Calculated properties

CF$_{2}$O* dissociation to CFO* + F* at the (211) surface of iridium / harmonic transition-state theory on rev-vdW-DF2 (remark: this method missed its lab check on barriers) / log10 of the forward rate constant in s⁻¹ (200 °C): 9.6 / log10 of the forward rate constant in s⁻¹ (300 °C): 10.2 / log10 of the forward rate constant in s⁻¹ (400 °C): 10.6 / log10 of the backward rate constant in s⁻¹ (300 °C, per site at unit coverages): 0.1 / log10 of the reaction probability per collision from the gas (300 °C): 0.0
cleavage of hydrogen from surface-bound AlH(CH$_{3}$)I, with Al(CH$_{3}$)I and H both staying adsorbed, on Al$_{3}$Ta(110) terminated by aluminum / harmonic transition-state theory on RPBE//rev-vdW-DF2 / log10 of the forward rate constant in s⁻¹ (200 °C): 7.2 / log10 of the forward rate constant in s⁻¹ (300 °C): 8.4 / log10 of the forward rate constant in s⁻¹ (400 °C): 9.2 / log10 of the reaction probability per collision from the gas (300 °C): 0.0
AlH$_{2}$F* dissociation to AlH$_{2}$* + F* at the (110) surface of molybdenum / harmonic transition-state theory on rev-vdW-DF2 (remark: this method missed its lab check on barriers) / log10 of the forward rate constant in s⁻¹ (200 °C): 1.7 / log10 of the forward rate constant in s⁻¹ (300 °C): 3.6 / log10 of the forward rate constant in s⁻¹ (400 °C): 5.0 / log10 of the backward rate constant in s⁻¹ (300 °C, per site at unit coverages): 10.2 / log10 of the reaction probability per collision from the gas (300 °C): 0.0
CH$_{3}$C(CH$_{2}$)C(CH$_{2}$)CH$_{2}$* dissociation to CH$_{3}$C(CH)C(CH$_{2}$)CH$_{2}$* + H* at the (10$\bar{1}$5) surface of ruthenium / harmonic transition-state theory on r2SCAN+rVV10//rev-vdW-DF2 (remark: the same calculation in rev-vdW-DF2 missed its lab check on barriers) / log10 of the forward rate constant in s⁻¹ (200 °C): 7.0 / log10 of the forward rate constant in s⁻¹ (300 °C): 8.0 / log10 of the forward rate constant in s⁻¹ (400 °C): 8.8 / log10 of the backward rate constant in s⁻¹ (300 °C, per site at unit coverages): 5.4
reaction Mo(CH3C(CH2)(CH3)N)((CH3)3CN)* → Mo((CH3)3CN)* + CH3C(CH2)(CH3)N* on Si-terminated tetragonal MoSi2(112) / harmonic transition-state theory on rev-vdW-DF2 (remark: this method missed its lab check on barriers; a much lower path may exist; no saddle, and the path may rise further) / log10 of the forward rate constant in s⁻¹ (200 °C): 1.0 / log10 of the forward rate constant in s⁻¹ (300 °C): 3.0 / log10 of the forward rate constant in s⁻¹ (400 °C): 4.4
the reaction CH2NC(CH3)NC* + O* → CHNC(CH3)NC* + OH* on Ni(111) / harmonic transition-state theory on rev-vdW-DF2 (remark: this method missed its lab check on barriers) / log10 of the forward rate constant in s⁻¹ (200 °C, per site at unit coverages): 1.9 / log10 of the forward rate constant in s⁻¹ (300 °C, per site at unit coverages): 3.8 / log10 of the forward rate constant in s⁻¹ (400 °C, per site at unit coverages): 5.2 / log10 of the backward rate constant in s⁻¹ (300 °C, per site at unit coverages): 3.9
splitting of surface-bound SiH$_{3}$N(C(CH$_{3}$)(NCH(CH$_{3}$)$_{2}$))(CH(CH$_{3}$)$_{2}$) into surface-bound SiH$_{3}$ and N,N'-diisopropylacetamidinate fragments on the Si-terminated (111) face of NiSi$_{2}$, iPr-amd: N,N'-diisopropylacetamidinate / harmonic transition-state theory on optB88-vdW//rev-vdW-DF2 (remark: the same calculation in rev-vdW-DF2 missed its lab check on barriers) / log10 of the forward rate constant in s⁻¹ (200 °C): 6.7 / log10 of the forward rate constant in s⁻¹ (300 °C): 7.4 / log10 of the forward rate constant in s⁻¹ (400 °C): 7.9 / log10 of the backward rate constant in s⁻¹ (300 °C, per site at unit coverages): -1.4 / log10 of the reaction probability per collision from the gas (300 °C): -3.7
*SiFCH$_{3}$ → *CH$_{3}$ + *SiF on the Si-terminated (111) facet of C54-TiSi$_{2}$ / harmonic transition-state theory on optB88-vdW//rev-vdW-DF2 (remark: the same calculation in rev-vdW-DF2 missed its lab check on barriers; the surface itself rearranges) / log10 of the forward rate constant in s⁻¹ (200 °C): -3.2 / log10 of the forward rate constant in s⁻¹ (300 °C): -0.5 / log10 of the forward rate constant in s⁻¹ (400 °C): 1.4 / log10 of the backward rate constant in s⁻¹ (300 °C, per site at unit coverages): 5.3
the reaction CH2CHCH2* → CH2CHCH* + H* on Al/Rh-terminated RhAl(110) / harmonic transition-state theory on rev-vdW-DF2 (remark: this method missed its lab check on barriers) / log10 of the forward rate constant in s⁻¹ (200 °C): 3.1 / log10 of the forward rate constant in s⁻¹ (300 °C): 4.8 / log10 of the forward rate constant in s⁻¹ (400 °C): 6.0 / log10 of the backward rate constant in s⁻¹ (300 °C, per site at unit coverages): 8.3
reaction chd* → cyclo[CH2CHCHCHCHCH]* + H* on Al-terminated RuAl(100), chd: 1,3-cyclohexadiene / harmonic transition-state theory on RPBE//rev-vdW-DF2 (remark: the program warned about an electronic state) / log10 of the forward rate constant in s⁻¹ (200 °C): 2.9 / log10 of the forward rate constant in s⁻¹ (300 °C): 4.8 / log10 of the forward rate constant in s⁻¹ (400 °C): 6.1 / log10 of the backward rate constant in s⁻¹ (300 °C, per site at unit coverages): 4.9 / log10 of the reaction probability per collision from the gas (300 °C): -7.4
ScCp2Cl dechlorination (ScCp2Cl* + AlH$_{3}$* → ScCp2* + AlH$_{3}$Cl*) over Al/Sc-terminated Al$_{3}$Sc(111) / harmonic transition-state theory on optB88-vdW//rev-vdW-DF2 (remark: the same calculation in rev-vdW-DF2 missed its lab check on barriers; a lower path, on which other bonds change too, may exist; only an estimate, as no saddle converged) / log10 of the forward rate constant in s⁻¹ (200 °C, per site at unit coverages): 4.9 / log10 of the forward rate constant in s⁻¹ (300 °C, per site at unit coverages): 6.2 / log10 of the forward rate constant in s⁻¹ (400 °C, per site at unit coverages): 7.1 / log10 of the backward rate constant in s⁻¹ (300 °C, per site at unit coverages): 10.1
reaction CNH2* → CNH* + H* on Si-terminated ZrSi2(021) (axes c < a < b) / harmonic transition-state theory on optB88-vdW//rev-vdW-DF2 (remark: the same calculation in rev-vdW-DF2 missed its lab check on barriers) / log10 of the forward rate constant in s⁻¹ (200 °C): 6.5 / log10 of the forward rate constant in s⁻¹ (300 °C): 7.7 / log10 of the forward rate constant in s⁻¹ (400 °C): 8.5 / log10 of the backward rate constant in s⁻¹ (300 °C, per site at unit coverages): 4.1
the reaction Pt(CH3)2* + H* → Pt(CH3)* + CH4* on Pt(111) / harmonic transition-state theory on rev-vdW-DF2 (remark: this method missed its lab check on barriers) / log10 of the forward rate constant in s⁻¹ (200 °C, per site at unit coverages): 3.8 / log10 of the forward rate constant in s⁻¹ (300 °C, per site at unit coverages): 5.4 / log10 of the forward rate constant in s⁻¹ (400 °C, per site at unit coverages): 6.5 / log10 of the backward rate constant in s⁻¹ (300 °C, per site at unit coverages): 5.1
reaction Ti(CH3CH(CH2)CH3)(CH3)Cl2* + H* → Ti(CH3)Cl2* + CH3CH(CH3)CH3* on Al-terminated γ-TiAl(110) / harmonic transition-state theory on RPBE//rev-vdW-DF2 (remark: a much lower path may exist) / log10 of the forward rate constant in s⁻¹ (200 °C, per site at unit coverages): 1.7 / log10 of the forward rate constant in s⁻¹ (300 °C, per site at unit coverages): 3.9 / log10 of the forward rate constant in s⁻¹ (400 °C, per site at unit coverages): 5.4
C2_ads → 2 C$_{ads}$ on NiSi(111) (Ni/Si-term.) / harmonic transition-state theory on RPBE//rev-vdW-DF2 / log10 of the forward rate constant in s⁻¹ (200 °C): -7.5 / log10 of the forward rate constant in s⁻¹ (300 °C): -3.8 / log10 of the forward rate constant in s⁻¹ (400 °C): -1.3
splitting of CH$_{3}$OH* into co-products CH$_{3}$* and OH* on the (211) face of rhodium / harmonic transition-state theory on RPBE//rev-vdW-DF2 (remark: a lower path, on which other bonds change too, may exist) / log10 of the forward rate constant in s⁻¹ (200 °C): -3.2 / log10 of the forward rate constant in s⁻¹ (300 °C): -0.4 / log10 of the forward rate constant in s⁻¹ (400 °C): 1.6 / log10 of the backward rate constant in s⁻¹ (300 °C, per site at unit coverages): -7.8 / log10 of the reaction probability per collision from the gas (300 °C): -14.9
the reaction CHOH* → HCO* + H* on Ru/Si-terminated CsCl-type RuSi(110) / harmonic transition-state theory on rev-vdW-DF2 (remark: this method missed its lab check on barriers) / log10 of the forward rate constant in s⁻¹ (200 °C): 8.9 / log10 of the forward rate constant in s⁻¹ (300 °C): 9.6 / log10 of the forward rate constant in s⁻¹ (400 °C): 10.1 / log10 of the backward rate constant in s⁻¹ (300 °C, per site at unit coverages): 7.0
*CHCHCH → *C$_{2}$H$_{2}$ + *CH on the Si-terminated (10$\bar{1}$2) facet of TaSi$_{2}$ / harmonic transition-state theory on RPBE//rev-vdW-DF2 (remark: the surface itself rearranges) / log10 of the forward rate constant in s⁻¹ (200 °C): 2.1 / log10 of the forward rate constant in s⁻¹ (300 °C): 4.0 / log10 of the forward rate constant in s⁻¹ (400 °C): 5.4 / log10 of the backward rate constant in s⁻¹ (300 °C, per site at unit coverages): 6.3
surface reaction Ti(NH$_{2}$)Br$_{3}$_ads → Ti(NH$_{2}$)Br$_{2}$_ads + Br_ads on TiN(100), N/Ti termination / harmonic transition-state theory on optB88-vdW//rev-vdW-DF2 (remark: the same calculation in rev-vdW-DF2 missed its lab check on barriers) / log10 of the forward rate constant in s⁻¹ (200 °C): 3.6 / log10 of the forward rate constant in s⁻¹ (300 °C): 5.2 / log10 of the forward rate constant in s⁻¹ (400 °C): 6.4 / log10 of the backward rate constant in s⁻¹ (300 °C, per site at unit coverages): 11.4
splitting of chemisorbed or physisorbed AlH(CH$_{3}$)$_{2}$Cl into AlH(CH$_{3}$)Cl* + CH$_{3}$* on aluminum-terminated θ-CuAl$_{2}$(001) / harmonic transition-state theory on rev-vdW-DF2 (remark: this method missed its lab check on barriers; an adsorbate has partly split) / log10 of the forward rate constant in s⁻¹ (200 °C): 7.1 / log10 of the forward rate constant in s⁻¹ (300 °C): 7.9 / log10 of the forward rate constant in s⁻¹ (400 °C): 8.4
*CH$_{3}$OH → *CH$_{3}$ + *OH on the Si-terminated (10$\bar{1}$2) facet of NbSi$_{2}$ / harmonic transition-state theory on RPBE//rev-vdW-DF2 (remark: a structure isn't fully relaxed; a lower path, on which other bonds change too, may exist) / log10 of the forward rate constant in s⁻¹ (200 °C): 4.8 / log10 of the forward rate constant in s⁻¹ (300 °C): 6.4 / log10 of the forward rate constant in s⁻¹ (400 °C): 7.5 / log10 of the backward rate constant in s⁻¹ (300 °C, per site at unit coverages): -8.3 / log10 of the reaction probability per collision from the gas (300 °C): -9.7
the reaction NiCl2* + Si* → NiCl* + SiCl* on Ni-terminated δ-Ni2Si(100) (axes b < a < c) / harmonic transition-state theory on r2SCAN+rVV10//rev-vdW-DF2 (remark: the same calculation in rev-vdW-DF2 missed its lab check on barriers; the surface itself rearranges; the saddle is only one stage's, and another may be higher; DFT didn't follow the whole path) / log10 of the forward rate constant in s⁻¹ (200 °C, per site at unit coverages): 10.2 / log10 of the forward rate constant in s⁻¹ (300 °C, per site at unit coverages): 10.6 / log10 of the forward rate constant in s⁻¹ (400 °C, per site at unit coverages): 10.9
the reaction CH2NH* → CH2* + NH* on Al/Co-terminated CoAl(110) / harmonic transition-state theory on rev-vdW-DF2 (remark: this method missed its lab check on barriers) / log10 of the forward rate constant in s⁻¹ (200 °C): 2.4 / log10 of the forward rate constant in s⁻¹ (300 °C): 4.3 / log10 of the forward rate constant in s⁻¹ (400 °C): 5.7 / log10 of the backward rate constant in s⁻¹ (300 °C, per site at unit coverages): 1.6 / log10 of the reaction probability per collision from the gas (300 °C): 0.0
chlorine transfer from adsorbed Ta(NH$_{3}$)Cl to the N-terminated ε-TaN(10$\bar{1}$1) surface to form adsorbed Ta(NH$_{3}$) / harmonic transition-state theory on rev-vdW-DF2 (remark: this method missed its lab check on barriers) / log10 of the forward rate constant in s⁻¹ (200 °C): 6.4 / log10 of the forward rate constant in s⁻¹ (300 °C): 7.5 / log10 of the forward rate constant in s⁻¹ (400 °C): 8.2 / log10 of the backward rate constant in s⁻¹ (300 °C, per site at unit coverages): 8.1